WCo$_{3}$ (Pmmn, no. 59); r²SCAN; formation energy: 0.10 eV/atom
MnGaTeO$_{6}$ (C2/c, no. 15); r2SCAN+U; mean Bader charge (Mn): 1.93 e; mean Bader charge (Ga): 2.02 e; mean Bader charge (Te): 3.44 e; mean Bader charge (O): -1.23 e
Ge$_{2}$P$_{2}$Se$_{6}$ (Pc, no. 7); r2SCAN+rVV10; nearest neighbours (P–Se): 2.18 Å; nearest neighbours (Ge–Se): 2.57 Å
Mn$_{3}$Fe$_{2}$Nb(PO$_{4}$)$_{6}$ (P1, no. 1); r2SCAN+U; energy above hull: 65 meV/atom; density: 3.48 g/cm³
Mg$_{8}$AuGa$_{2}$ (Immm, no. 71); r²SCAN; interband ε2 (3 eV): 12; interband ε2 (5 eV): 1.9
Ta$_{4}$Mo$_{3}$Rh (Pmmm, no. 47); r²SCAN; interband ε2 (3 eV): 18; interband ε2 (5 eV): 16
NaLiIrF$_{6}$ (P-31c, no. 163); r²SCAN; quadrupole coupling size (Li): 0.010 MHz; highest NQR line (Li): 0.005 MHz; field gradient Vzz (F): 16.3 ×10²¹ V/m²; field gradient's asymmetry (F): 0.28
Ba$_{2}$Ni(PO$_{4}$)$_{2}$ (P2$_{1}$/c, no. 14); r2SCAN+U; mean Bader charge (Ba): 1.68 e; mean Bader charge (Ni): 1.41 e; mean Bader charge (P): 3.86 e; mean Bader charge (O): -1.56 e
RuAgAs (P4/nmm, no. 129); r²SCAN; field gradient Vzz (As): -5.97 ×10²¹ V/m²; field gradient's asymmetry (As): 0.00; quadrupole coupling size (As): 44.9 MHz; highest NQR line (As): 22.5 MHz
KCu$_{3}$Se$_{2}$ (C2/m, no. 12); r²SCAN; distance to the next valence band: 0.00 eV
KCo$_{2}$ScCl$_{8}$ (C2/m, no. 12); r2SCAN+U+rVV10; electrons per atom (filled shells, K 3p): 6.0; band centre from the valence band top (filled shells, K 3p): -11.71 eV; electrons per atom (filled shells, Co 3d): 7.2; band centre from the valence band top (filled shells, Co 3d): -3.04 eV; electrons per atom (filled shells, Sc 3d): 1.5; electrons per atom (filled shells, Cl 3p): 5.6
Mg$_{2}$Pd$_{9}$As (P4/mmm, no. 123); r²SCAN; states at the Fermi level: 0.78 per eV per atom
MgPd$_{3}$Al$_{6}$ (P2$_{1}$/m, no. 11); r²SCAN; absorption of a small sphere in water (400 to 700 nm): 14 μm²/μm³; absorption of a small sphere in water (700 to 1350 nm): 5.2 μm²/μm³
ScTiSbO$_{6}$ (P-31c, no. 163); r²SCAN; quadrupole coupling size (Ti): 11.9 MHz; highest NQR line (Ti): 2.55 MHz; field gradient Vzz (Sb): 3.39 ×10²¹ V/m²; field gradient's asymmetry (Sb): 0.00; quadrupole coupling size (Sb): 44.5 MHz; highest NQR line (Sb): 13.3 MHz
Na$_{2}$Tl$_{7}$ (P-31m, no. 162); r²SCAN; states at the Fermi level: 0.37 per eV per atom
ZnBeS$_{2}$ (R3m, no. 160); r²SCAN; electron mass (in the ab plane): 0.45 m_e; electron mass (along c): 0.35 m_e